Calculated properties

ordered Ta0.5Nb0.5PtS3Se (space group Cm, No. 8)
functional: TPSS
remark: doubtful: it includes the strain energy of another functional's geometry
excess enthalpy over a mechanical mixture of Pm NbPtS3Se and Pm TaPtS3Se: -0.092 meV atom⁻¹